{"compound": "orthorhombic AlYO3", "method": "r²SCAN with spin-orbit coupling", "r²SCAN band gap including spin–orbit coupling [eV]": 6.24}